crystal, symmetry, method, calculated band gap [eV]
CuTeSe3, P-1, HSE06 hybrid DFT, 0.0
C20H28MgNa2O26, C2/m, HSE06 hybrid DFT, 3.6